Computed values

Task: estimate the ωB97X-D3(BJ) result for the transition state of the gas-phase reaction Si(CH3)3(OCH3) + cyclo[NHSiH2NHSiH2] → Si(CH3)3(cyclo[NSiH2NHSiH2]) + CH3OH (singlet path; second reactant: a molecular model of a silazane ring of two Si; surface modeled: silicon nitride).
Answer: magnitude of the imaginary vibrational frequency 611 cm-1 and Σq_Hirshfeld (atoms of reactant 1) -0.17 e

Q: What does ωB97X-D3(BJ) give for the activated complex of the gas-phase reaction in which SiH₄ silylates GeCl₄ to yield GeCl₃SiH₃ and HCl (reaction path with 2S+1 = 1)?
A: The magnitude of the imaginary vibrational frequency is 1090 cm-1, the internuclear distance R(Ge–H) of the additional bond between the two reactant fragments is 1.75 Å, the Mayer bond order for the additional inter-reactant Ge-H bond is 0.25, the internuclear distance R(Cl–Si) of the additional bond between the two reactant fragments is 3.44 Å, the Mayer bond order for the additional inter-reactant Cl-Si bond is 0.12 and the Σq_Hirshfeld (atoms of reactant 1) is -0.20 e.

Task: estimate the ωB97X-D3(BJ) result for the transition state of the gas-phase silylation Rh(CH2CHCHCH2)Cp + SiH4 → Rh(CH2CHCHCH2)(SiH3) + CpH (reaction path with 2S+1 = 1).
Answer: magnitude of the imaginary vibrational frequency 887 cm-1, internuclear distance R(Rh–H) of the additional bond between the two reactant fragments 1.65 Å, Mayer bond order for the additional inter-reactant Rh-H bond 0.47 and Σq_Hirshfeld (atoms of reactant 1) 0.13 e

Task: estimate the ωB97X-D3(BJ) result for the activated complex of the gas-phase reaction in which SiHCl₃ silylates In(CH₃)₃ to yield In(SiCl₃)(CH₃)₂ and CH₄ (reaction path with 2S+1 = 1).
Answer: magnitude of the imaginary vibrational frequency 1446 cm-1, internuclear distance R(In–H) of the additional bond between the two reactant fragments 1.91 Å, Mayer bond order for the additional inter-reactant In-H bond 0.16 and Σq_Hirshfeld (atoms of reactant 1) 0.14 e

Q: What does ωB97X-D3(BJ) give for the transition state of the gas-phase abstraction Ir(EtCp)(cod) + OH → Ir(cyclo[C(CH2CH2)CHCHCHCH])(cod) + H2O (doublet path; cod: 1,5-cyclooctadiene)?
A: The magnitude of the imaginary vibrational frequency is 1191 cm-1, the Σq_Hirshfeld (atoms of reactant 1) is 0.14 e and the net unpaired spin population on the atoms from the first reactant is 0.41.

Q: What does ωB97X-D3(BJ) give for the gas-phase ligand-exchange TS for SnCl₄ + SiH₂I₂ → SnCl₃I + SiH₂ClI (reaction path with 2S+1 = 1)?
A: The magnitude of the imaginary vibrational frequency is 135 cm-1 and the Σq_Hirshfeld (atoms of reactant 1) is -0.15 e.

Q: What does ωB97X-D3(BJ) give for the gas-phase ligand-exchange TS for SiH₂Cl₂ + Zn(C₂H₅)₂ → SiH₂ClCH₂CH₃ + Zn(C₂H₅)Cl (reaction path with 2S+1 = 1)?
A: The magnitude of the imaginary vibrational frequency is 191 cm-1, the internuclear distance R(Si–Zn) of the additional bond between the two reactant fragments is 2.66 Å, the Mayer bond order for the additional inter-reactant Si-Zn bond is 0.13, the internuclear distance R(Cl–Zn) of the additional bond between the two reactant fragments is 2.60 Å, the Mayer bond order for the additional inter-reactant Cl-Zn bond is 0.28 and the Σq_Hirshfeld (atoms of reactant 1) is -0.11 e.

Task: estimate the ωB97X-D3(BJ) result for the transition state of the gas-phase ligand exchange Ni(CH2CHCH2)Cp + Zn(C2H5)2 → Ni(C2H5)Cp + Zn(CH2CHCH2)(C2H5) (reaction path with 2S+1 = 1).
Answer: magnitude of the imaginary vibrational frequency 122 cm-1, internuclear distance R(Ni–Zn) of the additional bond between the two reactant fragments 2.42 Å, Mayer bond order for the additional inter-reactant Ni-Zn bond 0.24 and Σq_Hirshfeld (atoms of reactant 1) -0.07 e